Q: What does PBEsol (partly with r2SCAN force constants) + T-matrix and Boltzmann transport give for a vacancy on O's site in β-Ga2O3 in C2/m (threefold (two tetrahedral Ga neighbors) O site, charge +2, no free-carrier scattering, 1e20 defects/cm³) (remark: the same calculation in r2SCAN missed its lab check on dopants that give free carriers; the defect's scattering is probably a little low; the longest shear waves are probably too slow; a lower structure may have been missed; this charge state may not be the stable one)?
A: The mean defect-induced phonon scattering rate at 1 THz is 0.80 ns⁻¹.

Q: What does DFT-r2SCAN give for tetragonal (P42/nmc) Hf0.5Zr0.5O2 (clamped to the polar phase's (011) plane at +1% biaxial strain, in its own lowest orientation, one quasi-random Hf16Zr16O64 cell) (remark: not checked against measurements)?
A: The mean optical dielectric constant is 4.85.

Q: What does transition-state theory on rev-vdW-DF2//r2SCAN+rVV10 give for the reaction O-H* + Hf(OtBu)4 → O-Hf(OtBu)3* + tBuOH (Hf(OtBu)4 = tetrakis(tert-butoxo)hafnium) on a-Ta$_2$O$_5$ (4.7 OH/nm²) (cell footprint 1.27 nm², gas pressure set to 10 Pa) (remark: this method missed its lab check on sticking probabilities; a higher saddle may lie on the way; a lower path may exist; crowded by its periodic images; one patch of a glass that a learned potential made; the slab has a lower form)?
A: The lg(r$_{net}$ / s⁻¹) per site, competing pathways excluded, T = 150 °C is 4.1, the lg(r$_{net}$ / s⁻¹) per site, competing pathways excluded, T = 250 °C is 4.0, the lg(r$_{net}$ / s⁻¹) per site, competing pathways excluded, T = 350 °C is 4.0 and the lg(r$_{net}$ / s⁻¹) per site, competing pathways excluded, T = 450 °C is 4.0.

Task: estimate the ωB97M-V//ωB97X-D3(BJ) result for gaseous SiF(OEt) (name: ethoxofluorosilicon).
Answer: multiplicity of the most stable spin state 1

Task: estimate the r2SCAN on r2SCAN+rVV10 geometries result for a surface Rh atom (bonded to 9 Rh, and to Br of the adsorbate; level with the adsorbate-free surface's top heavy atom; one of 3 alike) beside reacted HBr (split into Br (on Rh) and H (on Rh)) on pristine Rh(111) (θ = 1.01 nm⁻²) (remark: other products may be lower).
Answer: Bader charge on Rh in the ground state 0.03 e and atoms-in-molecules (AIM) charge on Rh with the core vacancy present and its charge counted -0.09 e

Task: estimate the HSE06 ΔSCF on r2SCAN geometries result for an O atom (of a hydroxyl; neighbours Ga at 2.00 Å (which has 5 O), Zn at 2.04 Å (5 O), In at 2.31 Å (5 O); H at 0.972 Å; 0.97 Å from the defect) at interstitial H (charge -1; as a hydroxyl; nearest metals Ga at 2.3 Å, Ga at 2.4 Å, Zn at 2.4 Å, In at 2.6 Å and Zn at 2.7 Å) in amorphous form of InGaZnO$_4$ (remark: a learned potential made the glass; it may ionize in a larger cell; metals trap two of the electrons, and in HSE06 such forms are almost never as stable as charge +1; includes a lasting rearrangement of the glass; without the cell's charged background, about 0.2 eV higher per unit of positive charge).
Answer: O 1s core-level binding energy shift relative to the O average in the defect-free film 0.75 eV

Q: What does transition-state theory with Eckart tunneling on PBE0-D3(BJ)//ωB97X-D3(BJ) (ωB97X-V for some structures) give for the gas-phase oxidative addition MoCp(CO)(NO) + H2O → MoHCp(OH)(CO)(NO) (remark: the same calculation in ωB97M-V missed its lab check on rates; may be far slower at low pressure)?
A: The log10 k at 100 °C (high-pressure limit, k in cm³ molecule⁻¹ s⁻¹) is -13.7, the log10 k at 200 °C (high-pressure limit, k in cm³ molecule⁻¹ s⁻¹) is -13.7, the log10 k at 300 °C (high-pressure limit, k in cm³ molecule⁻¹ s⁻¹) is -13.6 and the log10 k at 400 °C (high-pressure limit, k in cm³ molecule⁻¹ s⁻¹) is -13.6.

Q: What does B2GP-PLYP-D3(BJ)//ωB97X-D3(BJ) give for the gas-phase dissociative ionization e⁻ + WCl5(NEtMe) → WCl5 + NEtMe⁺ (rearranged) + 2 e⁻ (remark: not checked against measurements)?
A: The E$_{th}$ (thermochemical, 0 K) is 7.74 eV.

Q: What does optB88-vdW//rev-vdW-DF2 give for the reaction H2* + F* → HF* + H* on Ru(0001) precovered with 5.9 I per nm² (surface cell area 1.02 nm²) (remark: not checked against measurements)?
A: The reaction energy relative to isolated adsorbed species, without coadsorbate interactions is 0.28 eV.

Task: estimate the PBE0-D3(BJ) result for the gas-phase reaction MoI4 + H2 → MoHI3 + HI.
Answer: magnitude of the imaginary frequency at the transition state 50 cm^-1, length of the cleaving H-H bond at the saddle point 1.522 Å, length of the Mo-I bond being cleaved at the first-order saddle point 3.593 Å, I···H separation in the TS structure for the nascent bond 1.665 Å and Mo···H separation in the TS structure for the nascent bond 1.681 Å

Q: What does harmonic free energies on optB88-vdW//rev-vdW-DF2 give for the PF$_3$* adlayer on Mo–Si-terminated tetragonal MoSi$_2$(110) (surface cell area 1.25 nm²) (remark: not checked against measurements; rough, and ignores reactions; a lower bound, as no denser layer was counted)?
A: The coverage in equilibrium with 10 Pa of PF$_3$ at 200 °C is 5.6 per nm².

Task: estimate the PBE0-D3(BJ)//ωB97X-D3(BJ) result for the gas-phase ion-pair formation e⁻ + (SiH3)2O → SiH2(OSiH3)⁺ + H⁻ + e⁻ (remark: not checked against measurements).
Answer: E$_{th}$ (thermochemical, 0 K) 10.33 eV